wurtzite gallium(III) nitride [P6_3mc], Fe-Ge pair (Fe_{Ga}–Ge_{Ga}), charge 0, spin 2, about C1 symmetry, nucleus: Ga with 4 N at 1.92 to 1.96 Å, 3.15 Å from the atom with the most spin, the higher in isotropic coupling's size of 2 such; DD-PBE0 on HSE06 geometries; e²qQ/h for ⁶⁹Ga: -8.16 MHz; net spin within the atom's Voronoi cell: 0.007 electrons